Simulation summary

* one water molecule incorporated either molecularly or dissociatively (two OH) in amorphous GaZnO of composition Ga:Zn = 2:1: r2SCAN meta-GGA (remark: a learned potential made the glass; not checked against measurements, and a related check on crystals missed) standard deviation over sites beside voids of the energy of two hydroxyls relative to the undissociated molecule 0.34 eV